With vdW-DF-cx, we obtain for IrSn2 [Fm-3m] a density of states within about 0.4 eV of the Fermi level of 0.454 states/eV per atom. Calculations on a neutral La-site vacancy (7-fold site) in intermetallic La$_3$Pd$_4$ [P2$_1$/m] (28-atom cell, La-rich) with N12 (remark: doubtful: it includes the strain energy of another functional's geometry) yield a formation energy of 3.08 eV. Calculations on the (010) surface of Mn3Ru2CoAs3 [Amm2] (5.5 Å film) with DFT-r2SCAN yield a density of states within about 0.2 eV of the Fermi level of 0.445 states/eV per atom, a spin polarisation near the Fermi level of 51.10 % and a largest spin moment on one atom of 4.054 μB. Calculations on the (11-20) surface of BaCaS2 [P63/mmc] (8.3 Å film) with HISS yield an ionization energy of 4.86 eV. Calculations on I substituting for S (6-fold site) in BaHfS3 [Cmmm] (1 in 18) with DFT-r2SCAN yield a lattice constant a of 7.070 Å, a lattice constant b of 14.83 Å, a lattice constant c of 4.951 Å, a mean distance from the doped site to its 2 nearest neighbours of 3.057 Å and a change in volume per atom of 3.261 %. Calculations on the (110) face of intermetallic Pd$_4$NiAl$_5$ [P4/mmm] (8.5 Å film) with BEEF-vdW yield a density of states within about 0.2 eV of the Fermi level of 0.421 states/eV per atom. With DFT-HSE06, we obtain for a neutral Ga-site vacancy in intermetallic Ba$_3$Ga$_2$ [P4/mbm] (40-atom cell, Ba-rich) (remark: doubtful: it includes the strain energy of another functional's geometry) a formation energy of 0.11 eV. Calculations on the (10$\bar{1}$0) face of gallium aluminum antimonide Ga$_2$AlSb$_3$ [P6$_3$mc] (3.7 Å film) with DFT-r2SCAN yield a surface energy of 0.44 J/m2. Calculations on a 2D slab of Li$_2$TeCl$_6$ [P$\bar{3}$1m] (3 layers) with HSE06+D3 yield a mean electron effective mass of 0.96 m_e. Calculations on a neutral Te-on-Bi antisite defect in platinum bismuth telluride Pt$_2$BiTe$_3$ [P$\bar{3}$m1] (36-atom cell) with DFT-HSE06 yield a density of states within about 0.4 eV of the Fermi level of 0.307 states/eV per atom. With DFT-PBEsol, we obtain for SrCaPtLi [Cm] a formation energy of -0.45 eV/atom. Calculations on the (100) face of strontium copper chromium arsenide SrCuCrAs$_2$ [I$\bar{4}$m2] (6.0 Å film) with DFT-r2SCAN yield a surface energy of 1.08 J/m2. With vdW-DF, we obtain for the (100) face of ruthenium copper oxide Ru$_2$CuO$_6$ [P4$_2$/mnm] (6.7 Å film) a density of states within about 0.2 eV of the Fermi level of 0.629 states/eV per atom. With PBEsol+DMFT, we obtain for S substituting for N in Co3N [P6322] (1 in 6) a largest lasting moment of a d shell in the paramagnet of 0.600 μB and a largest instantaneous moment of a d shell of 1.583 μB. Calculations on a neutral Br-site vacancy in CoTeBr [Pmmn] (24-atom cell) with rVV10 yield a mean outward shift of the defect site's first shell of neighbours of 0.124 Å and a largest shift of a host atom of 0.132 Å. With mTASK, we obtain for a neutral C-site vacancy (next to 4 Hf and 2 Ti) in ordered Hf$_{0.2}$Ti$_{0.8}$C [I4/mmm] (50-atom cell) a density of states within about 0.4 eV of the Fermi level of 0.121 states/eV per atom. Calculations on W substituting for Nb (site 1 of 4) in Ta2Nb4As3P3 [Cm] (1 in 12) with mBEEF yield a density of states within about 0.4 eV of the Fermi level of 0.256 states/eV per atom. Calculations on the (100) face of magnesium mercury telluride MgHg$_2$Te$_3$ [Cmc2$_1$] (13.7 Å film) with HISS yield an ionization energy of 6.04 eV. Calculations on ordered MgTa$_2$Se$_{1.5}$S$_{2.5}$ [Pm] with DFT-PBEsol yield a bulk modulus of 88 GPa. With r2SCAN+rVV10, we obtain for the zirconium molybdenum chromium carbide ZrMoCr$_2$C$_2$ [P4mm] a calculated band gap of 0.00 eV. With r2SCAN+SOC, we obtain for the (010) face of iridium boride Ir$_3$B$_2$ [Fdd2] (9.0 Å film) a work function of 5.25 eV. Calculations on substitutional Te on the Se site in a sheet of ordered NiSe$_{0.5}$S$_{1.5}$ (1 in 6) with optB88-vdW (remark: doubtful) yield an ionization energy of 5.19 eV. With DFT-r2SCAN, we obtain for Sc3CoGa3Sn2 [P-62m] a volume of 18.9 Å³/atom. Calculations on the (11$\bar{2}$0) face of CdSnAsSb [R3m] (8.9 Å film) with DFT-PBEsol yield a calculated band gap of 0.30 eV.